Calculated properties

1. VMoN2 (Amm2): HISS theoretical VBM–CBM gap 0.00 eV
2. ordered MgSe0.25Te0.75 (I-42m), +0.8% (001) biaxial strain: r²SCAN+D4 theoretical direct gap Eg,dir 2.823 eV
3. In2Al4P3Sb3 (P3m1), -3% (11-20) biaxial strain: r²SCAN (remark: without LO-TO splitting) ω_max(Γ) 463 cm-1
4. VZn2 (P6/mmm): RPA@r²SCAN (remark: not the ground state; doubtful) enthalpy of formation 0.04 eV atom⁻¹
5. InAsO4 (C222_1): r²SCAN atomic volume 14.8 Å3/atom
6. ordered Al0.5In0.5GaS2Se (P1): GGA-PBEsol (remark: doubtful: it relaxed to a cell whose proportions differ from the given one's by over 8%) atomic volume 23.3 Å3/atom
7. Y2ScRh3Ni6 (C2/m): GGA-PBEsol magnetic moment per atom 0.17 Bohr magnetons per atom
8. CrSe2 (Pa-3), in the CrS2 lattice: r²SCAN lowest ω_opt(Γ) (< 0 if imaginary) 100.4 cm-1